DFT results

Na₂MgHgP [P4/nmm, tetragonal]
functional: r2SCAN+rVV10
optical transmission window width above the lowest-energy plasmon: 0.03 eV
energy width of the hyperbolic regime: 1.19 eV
chroma C*: 16
CIE 1976 lightness (L*): 69
color coordinate a*: -16
colour coordinate b*: 0.00